According to DFT (r2SCAN), an O atom (bonded to 3 Ga; to 1 In and 2 Ga without the defect; 2.79 Å from the defect) at interstitial H (charge -1; as a hydroxyl; nearest metals Ga at 2.3 Å, Ga at 2.5 Å, Ga at 2.5 Å, Ga at 2.6 Å and Ga at 2.7 Å) in amorphous In-Ga-Zn oxide (In:Ga:Zn = 1:4:1) (remark: such values missed their lab check; a learned potential made the glass; it may ionize in a larger cell; metals trap two of the electrons, and in HSE06 such forms are almost never as stable as charge +1) has a ¹⁷O QCC (C_Q) of 5.48 MHz and a ηQ of 0.65. At the HSE06 on r2SCAN geometries level, an O atom (bonded to 3 In; 3.56 Å from the defect) at an O vacancy (charge +2; the missing O was bonded to 1 In and 2 Ga; nearest metals Ga at 2.1 Å, Ga at 2.2 Å, In at 2.8 Å, In at 3.4 Å and In at 3.5 Å) in amorphous mixed oxide of indium, gallium and zinc in the atomic proportions 3:1:1 (remark: such values missed their lab check; a learned potential made the glass) shows a ¹⁷O QCC (C_Q) of 4.43 MHz.